Calculated properties

La6YMg2 [Fmmm] | r2SCAN | Y-site Vzz 2.21 ×10²¹ V/m² | η of the EFG at Y 0.04 | Mg-site Vzz 0.10 ×10²¹ V/m² | η of the EFG at Mg 0.15 | magnitude of the Mg quadrupole coupling constant 0.465 MHz | highest pure quadrupole resonance frequency of magnesium 0.139 MHz
Ti-Ru-Ir compound Ti4Ru3Ir [No. 47] | r2SCAN | Ir-site Vzz 11.6 ×10²¹ V/m² | η of the EFG at Ir 0.12 | magnitude of the Ir quadrupole coupling constant 228 MHz | highest pure quadrupole resonance frequency of iridium 114 MHz